First-principles data

We ran r2SCAN+rVV10 on Pr4BiPdTe3 (R3m) and found that its ⟨ε_2^inter⟩ (λ = 800–2500 nm) is 6.3, its volume-normalized absorption cross-section of a small spherical particle in water, averaged over λ = 700–1350 nm is 18.1 μm² per μm³ and its volume-normalized absorption cross-section of a small spherical particle in water, averaged over λ = 400–700 nm is 13.3 μm² per μm³.